Simulation summary

Crystal	Case	Functional	Remark	Result
initially bare Nb(110), after adsorbing 4.3 S per nm²	0.92 nm² cell	r2SCAN+rVV10	-	⟨q_Bader⟩ before modification, surface Nb sites taking up 1 added S -0.10 e; average Bader charge on surface Nb atoms with 1 added S, after surface modification 0.20 e; average backbond length to Nb before the modification for surface Nb bound to 1 of the added S (intact backbonds only) 2.827 Å; ⟨d(Nb–Nb)⟩ of the intact back bonds after modification for surface Nb bonded to 1 of the added S atoms 2.819 Å
SiH3CH3* → SiH2CH3* + H* step on a NiSi(111) slab with Ni/Si termination and 1.3 iPr-amd per nm² already adsorbed	1.54 nm² cell, iPr-amd: N,N'-diisopropylacetamidinate	rev-vdW-DF2	this method missed its lab check on clean surfaces' barriers; only an estimate, as no saddle converged	reverse barrier referenced to the products adsorbed separately 1.17 eV; saddle-point energy with respect to the gaseous reactant -0.21 eV
reaction Co(iPr-amd)2* → Co(CH3CH(CH3)NC(CH2)NCH(CH3)CH3)(iPr-amd)* + H* on Si-terminated CoSi2(111) precovered with 6.1 Co per nm²	1.49 nm² cell, iPr-amd: N,N'-diisopropylacetamidinate	harmonic transition-state theory on r2SCAN+rVV10//rev-vdW-DF2	the same calculation in rev-vdW-DF2 missed its lab check on clean surfaces' barriers; may include the slab's own magnetism; the program warned about an electronic state; may be too fast, as any rise to the separated fragments isn't counted; may be bound too weakly, as this method favours another spin	reactive sticking coefficient at 300 °C (log10) 0.0
a bilayer of GaSe-type Ga2SSe (S-Ga-Ga-Se from the bottom) in AbbA BaaB stacking	sites lettered from the bottom, anions in capitals	HSE06 on r2SCAN+rVV10 geometries	not checked against measurements	valence band edge vs. the vacuum level above the top surface (at 0.17 of the way along Γ→K) -6.029 eV; contribution of layer 1 from the bottom to the valence band maximum 64 %; contribution of layer 2 from the bottom to the valence band maximum 36 %; conduction band edge at M with respect to the vacuum level above the slab -3.430 eV; contribution of layer 1 from the bottom to the conduction band minimum 16 %; contribution of layer 2 from the bottom to the conduction band minimum 84 %
aqueous reaction between HF and Si(OH)3-CH2Si(OH)3 (a cluster analogue of SiC or SiCO) that breaks the Si–C linkage	associative pathway, 3 additional explicit waters, etchant concentration 1 mol/L	LC-ωPBE-D3(BJ)/SMD//B3LYP-D4	this method missed its lab check	ΔG‡(25 °C, largest rise from reactants or any earlier minimum) 160.5 kJ/mol; log10 of the reaction rate per bond in 1/s from the Eyring equation at 25 °C with 1 M etchant -15.3
Ru(acac)2(CO)2* → Ru(acac)(CO)2* + acac* on Ru(0001)/CH3 (5.0 CH3 per nm²)	1.59 nm² cell, acac: acetylacetonate	harmonic transition-state theory on rev-vdW-DF2	this method missed its lab check on clean surfaces' barriers; any barrier to entering the layer is left out; may be too fast, as any rise to the separated fragments isn't counted	log10(reaction probability per collision from the gas) at 300 °C, site blocking by the layer ignored -6.9
p(2×2) asymmetric-dimer reconstruction of clean Ge(100)	surface Ge atom (bonded to 3 Ge, and to N of the adsorbate; 0.5 Å below the adsorbate-free surface's top heavy atom) beside intact adsorbed NMe3, surface coverage 0.78 nm⁻²	r2SCAN+rVV10	-	shortest Ge-Ge bond distance 2.48 Å; maximum Ge–Ge bond length 2.57 Å; bond length between surface Ge and adsorbate N 2.13 Å
Si monovacancy near the interface between Al2O3 and Si(001)	4.6 Å into the Si from interface 2, the lower (001) face of Si against Al2O3, at a site bonded to 4 Si	r2SCAN	one site in one model; shallow levels aren't counted; a nearby site is lower; a lower state of another sort isn't counted	equilibrium charge state at E_F = E_VBM of Si 0.00 e; q at E_F = E_CBM of Si -2 e
the aqueous oxidation of the Ga-As bond of Ga(OH)2(H2O)-AsH2 (a cluster model of GaAs) by H2O2 with H3O⁺	3 further explicit waters, etchant at 1 mol/L, its parts already together, multistep oxidation	PBE0-D3(BJ)/SMD//B3LYP-D4	this method missed its lab check; includes the metal's uptake of water; the metal may hold too few waters	G(TS1) − G(separated reactants) for Ga–O bond formation with H transfer at 25 °C 6.2 kJ/mol; G(intermediate) − G(separated reactants) at 25 °C (bond intact, new non-aqua ligand on the metal) -41.1 kJ/mol; Gibbs energy of the second transition state relative to the separated reactants (Ga-O forms, As-O forms, Ga-As breaks, O-O breaks and 2 H transfers, 25 °C) 54.0 kJ/mol
isolated-molecule (gas-phase) reaction Sc(N(CH3)2)3 + N2H4 → Sc(N(CH3)2)2(NH2NH) + HN(CH3)2	-	PW6B95-D3(BJ)//ωB97X-D3(BJ)	the same calculation in ωB97M-V missed its lab check on transition metals' reaction enthalpies	enthalpy of reaction at 298 K -50.6 kJ/mol
N_O in amorphous In-Ga oxide (In:Ga = 1:5)	average over sites	r2SCAN	a learned potential made the glass; not checked against measurements, and a related check on crystals missed; a single hole may be bound too weakly	effective electron correlation energy (U) 0.38 eV
alpha-gallium(III) nitride	complex formed by a substitutional S impurity at the N site and a Ga-site vacancy (SN–VGa), lowest-energy structure taken separately for each charge	HSE06	the spin is unsure; not checked against measurements	change in charged-state formation energy at E_F = VBM, q = +1, hydrostatic ΔV/V = -1.5% 189 meV; change in charged-state formation energy at E_F = VBM, q = +1, hydrostatic ΔV/V = +1.5% -200 meV; formation energy at -2% (001) biaxial strain relative to the unstrained crystal, charge state +1, Fermi level at the valence band maximum 525 meV; formation energy at +2% (001) biaxial strain relative to the unstrained crystal, charge state +1, Fermi level at the valence band maximum -501 meV; formation energy at -1% strain under [100] uniaxial stress relative to the unstrained crystal, charge state +1, energetically most favourable orientation, Fermi level at the valence band maximum 131 meV; formation energy at +1% strain under [100] uniaxial stress relative to the unstrained crystal, charge state +1, energetically most favourable orientation, Fermi level at the valence band maximum -69 meV